First-principles data

Nb2Ta3V (R-3m)
functional: GGA-PBEsol
volume: 17.5 Å^3/atom

tetragonal Li2HgS2 (lithium mercury sulfide) (I4/mmm)
functional: SCAN
hole effective mass (harmonic mean over directions): 0.764 m_0

orthorhombic ordered WSi0.5Ge0.5 (Pmmm)
functional: r²SCAN
formation energy from the elements: 0.43 eV/atom

scheelite HfGeO4, (001) plane strained biaxially by -1.2%
functional: GGA-PBEsol
remark: without LO-TO splitting
maximum zone-center phonon frequency (no LO-TO splitting): 790 1/cm

Zr2NbC2 (C2/c)
functional: HISS
density of electronic states g(E) within roughly 0.2 eV on either side of the Fermi level: 0.298 states/eV per atom

rhombohedral ordered In0.25Al0.75P0.5As0.5 (R3m), (0001) plane strained biaxially by -1%
functional: PBEsol+D3(BJ)
volume: 22.0 Å^3/atom

tetragonal Ta2Se (tantalum selenide) (P4/nmm), -2.4% strain along the [110] axis, no transverse cell relaxation
functional: DFT-LDA
density of electronic states g(E) within roughly 0.2 eV on either side of the Fermi level: 0.676 states/eV per atom

BaInGa2Ge (Imm2)
functional: optB88-vdW
density of electronic states g(E) within roughly 0.2 eV on either side of the Fermi level: 0.312 states/eV per atom